MACE-MPA-0 (machine-learned potential) predicts that hexagonal PVZr (P-62m) has an elastic constant C44 of 128.7 GPa, a Hill-averaged Poisson ratio of 0.266, an isotropic aggregate V_P of 7.214 km s⁻¹, a transverse elastic wave velocity in the polycrystal of 4.075 km s⁻¹ and a Θ_D (elastic) of 544.0 K.